Calculated properties

compound & symmetry & system & method & energy relative to the R3m order with 20% unlike pairs [meV/atom] \\
\hline
YSc$_{2}$Al$_{2}$N$_{5}$ & R3m & ordering with R3m symmetry, 10% of pairs unlike & PET-OMAD-S (machine-learned potential) & 3.378 \\